Simulation summary

Task: estimate the RPBE result for an ordered alloy with Zn on 1 of 16 Cu sites in Cu (Fm-3m) (neutral Cu15Zn cell of symmetry Im-3m, in tension along [110], other stresses relaxed).
Answer: σ$_{true}$ at 1% tensile strain 1.13 GPa, σ$_{true}$ at 2.5% tensile strain 2.51 GPa, σ$_{true}$ at 5% tensile strain 3.88 GPa, σ$_{true}$ at 6.2% tensile strain 4.18 GPa, σ$_{true}$ at 7.5% tensile strain 4.25 GPa and σ$_{true}$ at 8.8% tensile strain 4.16 GPa

Task: estimate the r2SCAN-D4/SMD//B3LYP-D4 result for aq. H$_2$O$_2$ oxidation of GeH$_2$F-SiH$_3$ (Ge-Si bond, SiGe cluster model) (3 extra explicit H2O, [etchant] = 1 M, multistep oxidation pathway) (remark: this method missed its lab check; in ωB97M-V/SMD it lies below a neighboring minimum, so is no barrier from that side).
Answer: Gibbs free energy of the first transition state (Si-O bond formation and H transfer) relative to the separated reactants at 25 °C 53.0 kJ mol⁻¹